Simulation summary

## CaMn2P2 (space group I4/mmm)
r²SCAN results
formation energy: -0.92 eV/atom